DFT results

4H-SiC, vanadium substitutional on Si complexed with a Mg substitutional on Si, 4H polytype, charge -2, spin 1/2, on the quasi-cubic site of Si and the quasi-cubic site of Si, about C1 symmetry, nucleus: Si with 4 C at 1.81 to 1.90 Å, 3.1 Å from the atom with the most spin; PBEsol on HSE06 geometries; spin-up minus spin-down electron count in the atom's Voronoi cell 0.009 electrons
hafnon (HfSiO₄), H-La pair (Hᵢ–La_{Hf}), charge +2, spin 1, about C1 symmetry, nucleus: Hf with 8 O at 2.03 to 2.30 Å, 2.09 Å from the atom with the most spin; r2SCAN on HSE06 geometries (remark: the defect's images may have set the spin's place); spin-up minus spin-down electron count in the atom's Voronoi cell -0.011 electrons
monoclinic HfO₂, Mg-F pair (Mg_{Hf}–F_{O}), charge 0, spin 1/2, on the O site with 3 Hf at a mean 2.08 Å, about C1 symmetry, nucleus: F with 1 Mg at 2.07 Å and 2 Hf at 2.14 to 2.23 Å, part of the defect, 2.72 Å from the atom with the most spin; PBEsol on HSE06 geometries (remark: this charge is never the stable one); spin-up minus spin-down electron count in the atom's Voronoi cell 0.002 electrons
Si, Te-Sb pair (Te_{Si}–Sb_{Si}), charge 0, spin 1/2, about C3v symmetry, nucleus: Te with 3 Si at 2.56 to 2.57 Å and 1 Sb at 3.25 Å, part of the defect, 2.56 Å from the atom with the most spin; PBEsol on HSE06 geometries (remark: the cell is far too small for this state); spin-up minus spin-down electron count in the atom's Voronoi cell 0.029 electrons
zinc-blende GaAs (F-43m), Ga on As's site next to Ga on As's site, charge 0, spin 1, about Cs symmetry, nucleus: Ga with 4 As at 2.45 to 2.47 Å, 6.13 Å from the atom with the most spin; HSE06 (remark: the ground state is unsure); spin-up minus spin-down electron count in the atom's Voronoi cell 0.039 electrons; site-projected net spin of s character (PAW sphere) 0.004 electrons; p-orbital spin population in the atom's PAW sphere 0.027 electrons; d-orbital spin population in the atom's PAW sphere 0.007 electrons
Al1 N1, Cr substitutional on Al (Cr_{Al}), charge -1, spin 2, about C3v symmetry, nucleus: Cr with 4 N at 2.03 to 2.07 Å, part of the defect and with the most spin; PBEsol on HSE06 geometries; spin-up minus spin-down electron count in the atom's Voronoi cell 3.399 electrons
ordered Hf₀.₅Zr₀.₅O₂ (#7), N-La pair (N_{O}–La_{Zr}), polar orthorhombic phase, Hf and Zr in alternate (001) planes, charge +1, spin 1/2, on the O site with 2 Hf and 2 Zr at a mean 2.19 Å, about C1 symmetry, nucleus: Hf with 7 O at 1.99 to 2.45 Å and 1 N at 2.14 Å, 2.14 Å from the atom with the most spin; PBEsol on HSE06 geometries; spin-up minus spin-down electron count in the atom's Voronoi cell -0.002 electrons
Ga1 N1, P-Mn pair (P_{N}–Mn_{Ga}), charge 0, spin 2, about C3v symmetry, nucleus: P with 1 Mn at 2.24 Å and 3 Ga at 2.24 Å, part of the defect, 2.24 Å from the atom with the most spin; r2SCAN on HSE06 geometries; spin-up minus spin-down electron count in the atom's Voronoi cell -0.138 electrons
monoclinic ZrO2 (P21/c), Nb on Zr's site next to Y on Zr's site, charge -1, spin 1/2, about C1 symmetry, nucleus: O with 3 Zr at 2.12 to 2.29 Å and 1 Nb at 2.20 Å, 2.2 Å from the atom with the most spin; r2SCAN on HSE06 geometries; spin-up minus spin-down electron count in the atom's Voronoi cell 0.030 electrons
hexagonal La₂O₃, Zr substitutional on La (Zr_{La}), charge 0, spin 1/2, about Cs symmetry, nucleus: La with 7 O at 2.37 to 2.95 Å, 3.57 Å from the atom with the most spin, mean of 2 alike; DD-PBE0 on HSE06 geometries (remark: this charge is never the stable one); spin-up minus spin-down electron count in the atom's Voronoi cell 0.066 electrons
Ga1 P1, Sn substitutional on P (Sn_{P}), charge +1, spin 1, about C3v symmetry, nucleus: Ga with 4 P at 2.35 to 2.38 Å, 5.98 Å from the atom with the most spin, mean of 6 alike; r2SCAN on HSE06 geometries (remark: the ground state is unsure); spin-up minus spin-down electron count in the atom's Voronoi cell 0.016 electrons